r2SCAN run on Ir1 Rh1 Sn1 Zr1 (space group I-4m2) finished: DOS at the Fermi level = 0.19 per eV per atom
r2SCAN run on La2 Rh3 Sb2 (space group I213) finished: DOS at the Fermi level = 0.42 per eV per atom
r2SCAN run on Au4 Ca3 Ga7 (space group C2/m) finished: DOS at the Fermi level = 0.33 per eV per atom
r2SCAN run on Nd1 Rh1 Zn1 (space group Pnma) finished: DOS at the Fermi level = 0.47 per eV per atom